Within r2SCAN on HSE06 geometries, silicon-site technetium (TcSi) in α-quartz silica [P3221] (defect charge +2, electron spin 1/2, point symmetry ~C2) is found to have a net spin on all the O atoms of 0.33 electrons, a net spin on all the Si atoms of 0.01 electrons and a net spin on all the Tc atoms of 0.65 electrons.